Computed values

Formula & Space group & Case & Theory & Remark & Result \\
\hline
Heusler Ni$_2$MnIn(111) surface & - & terminated by a half-occupied layer of Mn over Ni & DFT-r2SCAN & - & work function Φ 3.86 eV \\
Ba6Sc2Al4O15 & P2/c & O vacancy, site 4g at 0.32 0.18 0.69, in the growth that favours it most & r2SCAN with HSE06 band edges & further charges may be stable & formation energy E$_f$ of the defect with charge +2 for a Fermi level at the top of the valence band -6.76 eV; formation energy E$_f$ of the defect with charge +1 for a Fermi level at the top of the valence band -3.14 eV; formation energy E$_f$ of the defect with charge 0 for a Fermi level at the top of the valence band 0.29 eV; formation energy E$_f$ of the defect with charge -1 for a Fermi level at the top of the valence band 5.21 eV; formation energy E$_f$ of the defect with charge -2 for a Fermi level at the top of the valence band 10.36 eV \\
Ca$_2$Ti$_7$O$_{16}$(0001) surface & R$\bar{3}$, rhombohedral & terminated by 3 O over 3 Ti, from the bulk band edges & DFT-HSE06 & - & electron affinity χ 4.09 eV \\
AlB$_2$(0001) surface & P6/mmm, hexagonal & terminated by a half-occupied layer of Al over 2 B & DFT-r2SCAN & - & work function Φ 4.85 eV \\